Simulation summary

[transition-state theory on r2SCAN+rVV10] amorphous SiO₂ surface bearing 4.1 OH groups per nm², reaction [C4H9O3P]H* + Hf(NEtMe)4 → [C4H9O3P]Hf(NEtMe)3* + HNEtMe (Hf(NEtMe)4 = tetrakis(ethylmethylamido)hafnium) at a full inhibitor layer of butylphosphonic acid (bound by BuPO3H2 + OH* → PC4H10O3* + H2O; 3.4 per nm²), 1.45 nm² supercell, gas pressure 10 Pa (remark: not checked against measurements; from a constrained structure, not a true saddle; one patch of a glass that a learned potential made; the slab has a lower form; the top may be a constrained point on the way into the layer; with estimated vibrations): Arrhenius activation energy for reaction from the adsorbed state (250 °C) = 0.62 eV, log₁₀ of the Arrhenius prefactor for the surface reaction starting from the adsorbed state, in s⁻¹, at 250 °C = 9.1, log10 of the surface reaction rate constant relative to the adsorbed state, k in s⁻¹, T = 250 °C = 3.1, log10 of the reactive sticking coefficient at 250 °C = -9.2
[transition-state theory on rev-vdW-DF2//r2SCAN+rVV10] bare TiN(100) surface, reaction PhCOOH → C7H5O2* + H* (by O-H scission, with the H going to the surface's N; PhCOOH = benzoic acid), 1.16 nm² supercell, gas pressure 10 Pa (remark: this method missed its lab check on sticking probabilities; a structure isn't fully relaxed; the path was followed in a higher electronic state): Arrhenius activation energy for reaction from the adsorbed state (250 °C) = 0.09 eV, log10 of the surface reaction rate constant relative to the adsorbed state, k in s⁻¹, T = 250 °C = 12.0, log10 of the backward rate constant (s⁻¹) at 250 °C = 8.4, log10 of the gross forward rate per site in s⁻¹ at 250 °C, not corrected for the reverse reaction = 4.3
[transition-state theory on optB88-vdW//r2SCAN+rVV10] amorphous HfO2 with 6.7 OH per nm², reaction [C2H3O2]* + HfCp2Cl2 → Cl* + [C2H3O2]Hf(C5H5)2Cl* (HfCp2Cl2 = dichlorobis(cyclopentadienyl)hafnium) at a full inhibitor layer of acetic acid (bound by AcOH + OH* → C2H3O2* + H2O; 6.7 per nm²), 1.19 nm² cell, gas at 10 Pa (remark: not checked against measurements; a higher saddle may lie on the way; an unconfirmed saddle; one patch of a glass that a learned potential made; with estimated vibrations): Arrhenius activation energy for reaction from the adsorbed state (250 °C) = 1.34 eV, log10 of the surface reaction rate constant relative to the adsorbed state, k in s⁻¹, T = 250 °C = -1.2, log10 of the gross forward rate per site in s⁻¹ at 250 °C, not corrected for the reverse reaction = -4.9
[transition-state theory on r2SCAN+rVV10] bare W(110), reaction Hf(NEtMe)4 → C12H31HfN4* + H* (by C-H scission; Hf(NEtMe)4 = tetrakis(ethylmethylamido)hafnium), 1.13 nm² cell, gas at 10 Pa (remark: this method missed its lab check on sticking probabilities; crowded by its periodic images): Arrhenius activation energy for reaction from the adsorbed state (250 °C) = 0.31 eV, log₁₀ of the Arrhenius prefactor for the surface reaction starting from the adsorbed state, in s⁻¹, at 250 °C = 12.9, log10 of the surface reaction rate constant relative to the adsorbed state, k in s⁻¹, T = 250 °C = 9.9, log10 of the backward rate constant (s⁻¹) at 250 °C = -0.2, log10 of the reactive sticking coefficient at 250 °C = 0.0
[transition-state theory on r2SCAN+rVV10] pristine Ru(0001), reaction AlMe2(OiPr) → AlMe(OiPr)* + Me* (AlMe2(OiPr) = isopropoxodimethylaluminium) at a full inhibitor layer of butanethiol (bound by BuSH → C4H9S* + ½ H2; 5.7 per nm²), less one molecule per cell,, 1.57 nm² supercell, gas pressure 10 Pa (remark: not checked against measurements; from a constrained structure, not a true saddle; the top may be a constrained point on the way into the layer; with estimated vibrations): Arrhenius activation energy for reaction from the adsorbed state (250 °C) = 0.25 eV, log₁₀ of the Arrhenius prefactor for the surface reaction starting from the adsorbed state, in s⁻¹, at 250 °C = 12.1, log10 of the surface reaction rate constant relative to the adsorbed state, k in s⁻¹, T = 250 °C = 9.6, log10 of the backward rate constant (s⁻¹) at 250 °C = 2.5, log10 of the gross forward rate per site in s⁻¹ at 250 °C, not corrected for the reverse reaction = 0.7
[transition-state theory on ωB97M-V//r2SCAN+rVV10] β-Si₃N₄(0001) with 6.0 × 10¹⁴ cm⁻² OH and 6.0 × 10¹⁴ cm⁻² NH, reaction OH* + AcOH → OAc* + H2O (AcOH = acetic acid), 1.50 nm² supercell, gas pressure 10 Pa (remark: r2SCAN+rVV10 missed its lab check on sticking probabilities; the slab has a lower form): Arrhenius activation energy for reaction from the adsorbed state (250 °C) = 1.85 eV, log10 of the surface reaction rate constant relative to the adsorbed state, k in s⁻¹, T = 250 °C = -6.4, log10 of the backward rate constant (s⁻¹) at 250 °C = -1.6, log10 of the reactive sticking coefficient at 250 °C = -16.2
[transition-state theory on optB88-vdW//r2SCAN+rVV10] pristine Cu(111), reaction Ru(EtCp)2 → C14H17Ru* + H* (by C-H scission; Ru(EtCp)2 = bis(ethylcyclopentadienyl)ruthenium) at a full inhibitor layer of methanethiol (bound by MeSH → CH3S* + ½ H2; 6.1 per nm²), 1.48 nm² supercell, gas pressure 10 Pa (remark: not checked against measurements; an unconfirmed saddle; with estimated vibrations): Arrhenius activation energy for reaction from the adsorbed state (250 °C) = 1.96 eV, log10 of the surface reaction rate constant relative to the adsorbed state, k in s⁻¹, T = 250 °C = -5.0, log10 of the reactive sticking coefficient at 250 °C = -15.0
[transition-state theory on rev-vdW-DF2//r2SCAN+rVV10] pristine Mo(110), reaction GaMe3 → C3H8Ga* + H* (by C-H scission; GaMe3 = trimethylgallium) at a full inhibitor layer of butanethiol (bound by BuSH → C4H9S* + ½ H2; 5.9 per nm²), less one molecule per cell,, 1.54 nm² supercell, gas pressure 10 Pa (remark: not checked against measurements; from a constrained structure, not a true saddle; the top may be a constrained point on the way into the layer; with estimated vibrations): Arrhenius activation energy for reaction from the adsorbed state (250 °C) = 1.10 eV, log10 of the surface reaction rate constant relative to the adsorbed state, k in s⁻¹, T = 250 °C = 1.5, log10 of the reactive sticking coefficient at 250 °C = -12.3
[transition-state theory on HSE06-D3(BJ)//r2SCAN+rVV10] amorphous Al2O3 with 7.2 OH per nm², reaction [C4H7O2]* + Mo(CO)6 → [C4H7O2]Mo(CO)5* + CO at a full inhibitor layer of butanoic acid (bound by nPrCOOH + OH* → C4H7O2* + H2O; 4.5 per nm²), 1.11 nm² cell, gas at 10 Pa (remark: not checked against measurements; one patch of a glass that a learned potential made; the slab has a lower form; with estimated vibrations): Arrhenius activation energy for reaction from the adsorbed state (250 °C) = 1.69 eV, log10 of the surface reaction rate constant relative to the adsorbed state, k in s⁻¹, T = 250 °C = -4.1, log10 of the backward rate constant (s⁻¹) at 250 °C = 9.9, log10 of the reactive sticking coefficient at 250 °C = -16.7